DFT results

At the PBEsol + Landauer transport level, the Cu/Cu via interface, fcc (001) on both sides, with 7 O atoms/nm² at the interface (written bottom/top, parallel close-packed rows) (remark: the same calculation in r2SCAN missed its lab check on sharp joins of pure metals; an idealized interface) shows an areal resistance of 0.833 fΩ m², a mean electron reflectivity of 48.1 % and a Landauer conductance per unit cross-sectional area of 0.5776 ×10¹⁵ S/m². At the r²SCAN + Landauer transport level, the fcc Ir(111) / one sheet of 2H-MoS2 / fcc Ir(111) junction (listed from the bottom up, matched at 4:3:4 surface cells, strained by up to 0.7%, each crystal's close-packed rows turned from the last one's by 30° then 30°, the two leads aligned, taking the sheet's zigzag rows) (remark: this method missed its lab check on sharp joins of pure metals; an idealized interface) shows an areal resistance of 1.84 fΩ m², a mean electron reflectivity of 77.5 % and a Landauer conductance per unit cross-sectional area of 0.4202 ×10¹⁵ S/m². At the PBEsol + Landauer transport level, the Σ = 3 (552)_1/(112)_2 asymmetrical [1-10] tilt boundary in b.c.c. tungsten (remark: the same calculation in r2SCAN missed its lab check) shows an areal resistance of 1.44 fΩ m², a mean electron reflection probability for incidence from the (552) grain of 56.7 %, a mean electron reflection probability for incidence from the (112) grain of 57.1 % and a Landauer conductance per unit cross-sectional area of 0.3946 ×10¹⁵ S/m². At the PBEsol + Landauer transport level, the CsCl-type IrAl(110) / 7 atomic planes of N-terminated rock-salt TiN(111) / CsCl-type IrAl(110) junction (listed from the bottom up, matched at 6:10:6 surface cells, strained by up to 1.3%, each crystal's close-packed rows turned from the last one's by 19° then 19°) (remark: the same calculation in r2SCAN missed its lab check on sharp joins of pure metals; an idealized interface) shows an areal resistance of 7.69 fΩ m², a mean electron reflectivity of 71.0 % and a Landauer conductance per unit cross-sectional area of 0.09232 ×10¹⁵ S/m². According to PBEsol + SOC + Landauer transport, the bcc W(110) / L12 Al3Sc(111) junction (listed from the bottom up, matched at 12:3 surface cells, strained by up to 2.6%, close-packed rows parallel) (remark: the same calculation in r2SCAN missed its lab check on sharp joins of pure metals; an idealized interface) has an areal resistance of 2.43 fΩ m², a ⟨R⟩ for electrons impinging from the bottom W lead of 66.1 %, an average reflection probability of electrons arriving from the overlying Al$_3$Sc of 55.0 % and a Landauer conductance per unit cross-sectional area of 0.2495 ×10¹⁵ S/m². At the LAK + Landauer transport level, the bcc Mo(001) / fcc Rh(001) junction (listed from the bottom up, matched at 10:13 surface cells, strained by up to 1.4%, each crystal's close-packed rows turned from the last one's by 15°) (remark: the same calculation in r2SCAN missed its lab check; an idealized interface) shows an areal resistance of 1.42 fΩ m², a ⟨R⟩ for electrons impinging from the bottom Mo lead of 60.0 %, a mean electron reflection probability for incidence from the upper Rh of 79.1 % and a Landauer conductance per unit cross-sectional area of 0.4903 ×10¹⁵ S/m². According to PBEsol + Landauer transport, the Σ51 (117)[1-10] symmetric tilt grain boundary in fluorite NiSi2 (remark: the same calculation in r2SCAN missed its lab check on pure metals' clean boundaries; a lower structure may exist; may depend on the cell's size) has an areal resistance of 4.79 fΩ m², a mean electron reflectivity of 72.7 % and a Landauer conductance per unit cross-sectional area of 0.1518 ×10¹⁵ S/m². According to PBEsol + Landauer transport, a twin boundary on the (40-45) plane of WC-type TaN (remark: the same calculation in r2SCAN missed its lab check on pure metals' clean boundaries; a lower structure may exist; sensitive to the cell, as the crystal has few channels) has an areal resistance of 56.4 fΩ m², a mean electron reflectivity of 68.8 % and a Landauer conductance per unit cross-sectional area of 0.01219 ×10¹⁵ S/m². According to PBEsol + Landauer transport, the hcp Ru(0001) / MnP-type PdSi(010) junction (listed from the bottom up, matched at 16:3 surface cells, strained by up to 1.6%, each crystal's close-packed rows turned from the last one's by 9°) (remark: the same calculation in r2SCAN missed its lab check on sharp joins of pure metals; an idealized interface; may not be converged; a lower structure may exist) has an areal resistance of 1.81 fΩ m², a ⟨R⟩ for electrons impinging from the bottom Ru lead of 80.8 %, an average reflection probability of electrons arriving from the overlying PdSi of 34.9 % and a Landauer conductance per unit cross-sectional area of 0.3193 ×10¹⁵ S/m². According to PBEsol + Landauer transport, the bcc W(110) / about 10 Å of melt-quenched W5Si3 / bcc W(110) junction (the lowest in energy of 3 small samples, listed from the bottom up, close-packed rows parallel) (remark: the same calculation in r2SCAN missed its lab check on sharp joins of pure metals; a learned potential made the glass; the film has at least partly crystallized) has an areal resistance of 3.13 fΩ m², a mean electron reflectivity of 73.6 % and a Landauer conductance per unit cross-sectional area of 0.2350 ×10¹⁵ S/m². At the PBEsol + Landauer transport level, the fcc Cu(111) – a-Ta$_3$SiN$_2$ – fcc Cu(111) junction, a-Ta$_3$SiN$_2$ melt-quenched and about 10 Å thick (most stable of 3 small realizations, stack listed from the bottom, parallel close-packed rows, two leads twin-related) (remark: the same calculation in r2SCAN missed its lab check on sharp joins of pure metals; a learned potential made the glass) shows an areal resistance of 2.48 fΩ m², a mean electron reflectivity of 73.4 % and a Landauer conductance per unit cross-sectional area of 0.2962 ×10¹⁵ S/m². At the r²SCAN + Landauer transport level, the Σ11 (113)[1-10] symmetric tilt grain boundary in fcc Au (remark: this method missed its lab check) shows an areal resistance of 0.0673 fΩ m², a mean electron reflectivity of 5.58 % and a Landauer conductance per unit cross-sectional area of 0.8286 ×10¹⁵ S/m². According to LAK + Landauer transport, the Σ73 (830)[001] symmetric tilt grain boundary in fcc Rh (remark: the same calculation in r2SCAN missed its lab check) has an areal resistance of 0.477 fΩ m², a mean electron reflectivity of 53.2 % and a Landauer conductance per unit cross-sectional area of 1.115 ×10¹⁵ S/m². At the LAK + Landauer transport level, the Σ17 (410)[001] symmetric tilt grain boundary in L12 Al3Sc (remark: the same calculation in r2SCAN missed its lab check on pure metals' clean boundaries) shows an areal resistance of 1.89 fΩ m², a mean electron reflectivity of 52.2 % and a Landauer conductance per unit cross-sectional area of 0.2764 ×10¹⁵ S/m². According to r²SCAN + Landauer transport, the hcp Ru(0001) / Os2Al3-type Os2Al3(110) junction (sequence from the lowest layer up, 15:3 near-coincidence of surface cells, strains within 1.3%, 26° rotation between one crystal's close-packed rows and the next's) (remark: this method missed its lab check on sharp joins of pure metals; an idealized interface) has an areal resistance of 1.95 fΩ m², a ⟨R⟩ for electrons impinging from the bottom Ru lead of 81.3 %, an average reflection probability of electrons arriving from the overlying Os$_2$Al$_3$ of 42.4 % and a Landauer conductance per unit cross-sectional area of 0.3174 ×10¹⁵ S/m². According to PBEsol + Landauer transport, the bcc V(110) / fcc Rh(111) junction (listed from the bottom up, strained by up to 2.5%, close-packed rows parallel) (remark: the same calculation in r2SCAN missed its lab check; an idealized interface; its magnetic state is unsure) has an areal resistance of 0.652 fΩ m², a ⟨R⟩ for electrons impinging from the bottom V lead of 57.8 %, a mean electron reflection probability for incidence from the upper Rh of 59.2 % and a Landauer conductance per unit cross-sectional area of 0.8967 ×10¹⁵ S/m².